DFT results

Formula	Space group	Case	Theory	Remark	Result
AlAuNb	P6̄m2	Ga_Al center, 1-in-12 replacement	DFT-r2SCAN	-	DOS within ~0.4 eV of EF 0.576 states/eV per atom
BiAu	P6₃/mmc	-	HSEsol	-	DOS within ~0.4 eV of EF 0.322 states/eV per atom
SrScSb	P4/nmm	-	optB88-vdW	-	DOS within ~0.4 eV of EF 1.122 states/eV per atom
Ba2Au3Sn4Ge	P-4m2	-	r²SCAN+SOC	-	DOS within ~0.4 eV of EF 0.355 states/eV per atom
La2Rh3Al	R-3m	-	rev-vdW-DF2	-	DOS within ~0.4 eV of EF 0.445 states/eV per atom
OsKOBr₄	-	Na_K center in a sheet, 1-in-4 replacement	DFT-PBEsol	doubtful	DOS within ~0.4 eV of EF 0.698 states/eV per atom
Ni₃Mg₂B	R3̄m	neutral Ni_Mg center, supercell of 24 atoms	HISS	-	DOS within ~0.4 eV of EF 0.334 states/eV per atom
Sn₃TaS₄Se₄	P2/m	Br_Se center (next to 3 Sn), 1-in-8 replacement	GAM	-	DOS within ~0.4 eV of EF 0.287 states/eV per atom
In₅NiLa₃	P31m	Sn_In center (9-fold site), 1-in-15 replacement	SG4	-	DOS within ~0.4 eV of EF 0.598 states/eV per atom
MoTiHf₄Si₄	P4/m	-	DFT-PBEsol	-	DOS within ~0.4 eV of EF 0.518 states/eV per atom; ΔH_mix relative to Hf₅MoSi₄ (P4/m) and Ti₅MoSi₄ (P4/m) -12.77 meV/atom
CoAl6Ge2	P31m	-	DFT-PBEsol	-	DOS within ~0.4 eV of EF 0.297 states/eV per atom
gamma-Ti₃O₅	C2/c	-	TM	-	DOS within ~0.4 eV of EF 0.692 states/eV per atom
AlW₅Ta₆	C2/m	-	DFT (LDA)	-	DOS within ~0.4 eV of EF 0.653 states/eV per atom
Ga₇Au₂Ca₃	C2/m	-	HSE12s	-	DOS within ~0.4 eV of EF 0.298 states/eV per atom
LaCoC	P42/mmc	-	rMGGAC	-	DOS within ~0.4 eV of EF 0.677 states/eV per atom
Fe₂EuP₂	I4/mmm	neutral Va_Fe center, supercell of 25 atoms	DFT-r2SCAN	doubtful	DOS within ~0.4 eV of EF 1.131 states/eV per atom; spin polarisation near the Fermi level 58.00 %; total spin moment ms of the cell 34.41 μ_B; highest spin moment of any atom 6.409 μ_B
Fe2CoGe	F-43m	Ni substituting for Fe (next to 4 Co and 4 Fe), 1 in 16	DFT-r2SCAN	-	DOS within ~0.4 eV of EF 0.620 states/eV per atom; spin polarisation near the Fermi level -34.09 %; total spin moment ms of the cell 44.82 μ_B; highest spin moment of any atom 2.856 μ_B
Ge₂Si₅C	P3m1	Ga_Si center (site 3 of 5), doped with 5% gallium	GFN1-xTB (tight binding)	-	DOS within ~0.4 eV of EF 0.197 states/eV per atom
Cu₅Au₄	I4/mmm	Zn_Cu center (next to 6 Au and 6 Cu), 1-in-15 replacement	DFT-PBEsol	-	DOS within ~0.4 eV of EF 0.265 states/eV per atom
AlWN₂	P3m1	neutral W_Al center (site 1 of 2), supercell of 32 atoms	HSE03	-	DOS within ~0.4 eV of EF 0.174 states/eV per atom
InPt₆Cr	P4/mmm	Nb_Cr center, 1-in-4 replacement	DFT-HSE06	-	DOS within ~0.4 eV of EF 0.495 states/eV per atom; spin polarisation near the Fermi level 7.41 %; total spin moment ms of the cell 12.39 μ_B; highest spin moment of any atom 3.383 μ_B
In₂RhS₄	Imma	N_S center (next to 3 In and 1 Rh), 1-in-16 replacement	r²SCAN+SOC	-	DOS within ~0.4 eV of EF 0.238 states/eV per atom
Sc3Cu7Zn2	R-3m	Ag substituting for Cu (7-fold site), 4.76% Ag	vdW-DF2	-	DOS within ~0.4 eV of EF 0.736 states/eV per atom
D022 TaPd3	I4/mmm	Rh substituting for Ta, 1 in 9	optB86b-vdW	-	DOS within ~0.4 eV of EF 0.490 states/eV per atom